bare (0001) face of ruthenium, reaction [C4H11O3P]* + Ru(PhEt)(Et-chd) → [C4H11O3P]Ru(PhEt)* + Et-chd (Ru(PhEt)(Et-chd) = (1-ethyl-1,4-cyclohexadiene)(ethylbenzene)ruthenium) at a full inhibitor layer of butylphosphonic acid (bound by BuPO3H2 → PC4H10O3* + ½ H2; 5.7 per nm²), 1.57 nm² cell
functional: optB88-vdW//r2SCAN+rVV10
remark: not checked against measurements; from a constrained structure, not a true saddle; its electronic state is in doubt; the reference layer relaxed to a lower form
ETS − E(separated reactants): 5.99 eV

bare W(110), reaction HfCl4 → HfCl3* + Cl* at a full inhibitor layer of diethyl disulfide (bound by Et2S2 → 2 C2H5S*; 2.7 per nm²), less one molecule per cell,, 1.48 nm² cell
functional: rev-vdW-DF2//r2SCAN+rVV10
remark: not checked against measurements; the inhibitors move aside, over an unknown barrier; the top may be a constrained point on the way into the layer
ETS − E(separated reactants): -0.48 eV
transition-state energy difference between the inhibited and uninhibited surfaces (inhibited − uninhibited, each at its best site): 2.14 eV